First-principles data

Calculations on CsKAu2Se2 (Amm2) with DFT-PBEsol yield a highest zone-centre vibration of the computed cell of 236.0 cm⁻¹.
Calculations on Se3S (P1) with DFT (LDA) (remark: doubtful: it relaxed to a cell whose proportions differ from the given one's by over 8%) yield a highest zone-centre vibration of the computed cell of 387.8 cm⁻¹.
With DFT (LDA), we obtain for Ba2BO3Br (P321) a highest zone-centre vibration of the computed cell of 1243 cm⁻¹.
Calculations on ordered GaAs0.5P0.5 (Cmmm) with DFT-r2SCAN yield a highest zone-centre vibration of the computed cell of 386.4 cm⁻¹ and an energy of mixing from GaAs and GaP in the P42/mnm structure of 4.050 meV/atom.